First-principles data

At the r2SCAN shifted to the HSE06 gap level, monoclinic RbCoTiSe₃ (space group P2₁/m) shows a refractive index at 589 nm for light polarized at 4° to a of 2.73, a refractive index (589 nm, nearly ⊥ ab plane) of 3.35 and a RI at 589 nm (along b) of 3.22. At the r²SCAN level, tetragonal Hf₃TiO₈ (space group I-42m) (remark: elastically unstable) shows a volumetric mass density of 9.04 g/cc.